Calculations on the CHCHCHCHCHO adsorbate on Cu(111) with rev-vdW-DF2 yield a shortest adsorbate-to-substrate C–Cu bond distance of 1.97 Å, a shortest adsorbate-to-substrate O–Cu bond distance of 2.02 Å, a largest C-C bond length inside the adsorbate of 1.44 Å and an internal C-O bond length of the adsorbate of 1.28 Å.